harmonic transition-state theory on r2SCAN+rVV10//rev-vdW-DF2 gives CH₃OH* → CH₃* + OH* on the Mo(321) surface with 1.2 PhEt nm⁻² preadsorbed (1.67 nm² cell, PhEt: ethylbenzene) (remark: the same calculation in rev-vdW-DF2 missed its lab check on clean surfaces' barriers) a log10 of the forward rate coefficient in s⁻¹ at 200 °C of 5.3, a log10 of the forward rate coefficient in s⁻¹ at 300 °C of 6.6, a log10 of the forward rate coefficient in s⁻¹ at 400 °C of 7.5 and a log10(k_rev/s⁻¹) at 300 °C, per site at unit coverages of -17.6.
harmonic transition-state theory on rev-vdW-DF2 gives the surface step SiN(CH₃)₂* + H* → HN(CH₃)₂* + Si* over Co/Si-terminated CoSi₂(110) (remark: this method missed its lab check on barriers; the saddle is only one stage's, and another may be higher; DFT didn't follow the whole path) a log10 of the forward rate constant in s⁻¹ at 200 °C, per site at unit coverages of -0.9, a log10 of the forward rate constant in s⁻¹ at 300 °C, per site at unit coverages of 1.6, a log10 of the forward rate constant in s⁻¹ at 400 °C, per site at unit coverages of 3.3 and a log10(k_rev/s⁻¹) at 300 °C, per site at unit coverages of 6.8.
harmonic transition-state theory on rev-vdW-DF2 gives RuO(C₆H₆)* → RuO* + C₆H₆* on Ru(0001) (remark: this method missed its lab check on barriers; an adsorbate's ring lies on the surface, and has nearly left its metal) a log10 of the forward rate coefficient in s⁻¹ at 200 °C of 10.0, a log10 of the forward rate coefficient in s⁻¹ at 300 °C of 10.5 and a log10 of the forward rate coefficient in s⁻¹ at 400 °C of 10.9.
harmonic transition-state theory on rev-vdW-DF2 predicts that the reaction C6H6* → cyclo[CCHCHCHCHCH]* + H* on Si-terminated Mo5Si3(110) (remark: this method missed its lab check on barriers) has a log10 of the forward rate coefficient in s⁻¹ at 200 °C of 7.8, a log10 of the forward rate coefficient in s⁻¹ at 300 °C of 9.0, a log10 of the forward rate coefficient in s⁻¹ at 400 °C of 9.8, a log10(k_rev/s⁻¹) at 300 °C, per site at unit coverages of 4.4 and a log10 γ at 300 °C, γ = reaction probability per gas-surface collision of -3.8.